Calculated properties

[r2SCAN+rVV10] hydrogen-terminated 4H-SiC(0001) with one Si-H bond per top-layer Si atom, etch step (*C)SiF3 + HF(g) + H2O(g) → *CH + H2O(g) + SiF4(g) (HF breaking the last Si-C back bond, with H2O as the proton's relay; once the site has reacted with 2 HF), 0.98 nm² surface cell (remark: may include the relief of strain in an etched pit; on the hexagonally stacked one of this polytype's two terraces): bond length d_C–H in the product for the bond formed in the reaction = 1.08 angstrom